r2SCAN meta-GGA run on monoclinic Be₂PO₄F (P2₁) finished: E_form = -2.8 eV/atom
r2SCAN+U run on tetragonal HfMn₂Mg₄O₈ (I4/mmm) finished: V/N = 11 A^3/atom
DFT (PBE) run on monoclinic GaMnLa₂O₆ (P2₁/c) finished: V/N = 12 A^3/atom
r2SCAN meta-GGA run on W2CrB6 (Cmcm) finished: magnetization M = 0.0 μB/atom
r2SCAN meta-GGA run on rhombohedral BeYEuF₇ (R3) finished: density = 4.85 g cm⁻³, signed distance to the hull of all other phases (positive above) = 175 meV per atom, cohesive energy of the solid = 5.55 eV/atom
r2SCAN+rVV10 run on tetragonal rubidium tetrafluoroaurate(III) (I4/mcm) finished: calculated band-gap energy = 3.0 eV
PBE0 run on cubic HfRaF₆ (Fm3̄m) finished: V/N = 26 A^3/atom
r2SCAN+rVV10 run on RbTlCl4 (I41/a) finished: V/N = 32 A^3/atom
r2SCAN+rVV10 run on monoclinic Sc₂BaS₄ (P2₁/m) finished: magnetization M = 0.0 μB/atom
DFT (PBE) run on tetragonal FeCs₂F₆ (I4/mmm) finished: E_form = -2.5 eV/atom
HSE06 hybrid DFT run on rhombohedral BiCsBr₆ (R3̄) finished: calculated direct gap Eg^dir = 1.03 eV
r2SCAN meta-GGA run on rhombohedral barium nickel tetrafluoride (R3m) finished: calculated band-gap energy = 2.8 eV
HSE06 hybrid DFT run on rhombohedral HfMgLi₆O₆ (R3) finished: calculated direct gap Eg^dir = 6.85 eV
HSE06 hybrid DFT run on Ag2Pd3Se4 (P21/c) finished: calculated band-gap energy = 0.2 eV
DFT (PBE) run on cubic IrMg (Pm3̄m) finished: shear modulus μ = 58 GPa, modulus of elasticity = 153 GPa
r2SCAN+D4 run on P2ICl7 (P21) finished: magnetization M = 0.0 μB/atom